{"compound": "InGa3Al2N6(10-10) surface", "space_group": "P31m, trigonal", "system": "14.5 Å thick film", "method": "r2SCAN+rVV10", "calculated minimum direct energy gap [eV]": 2.304}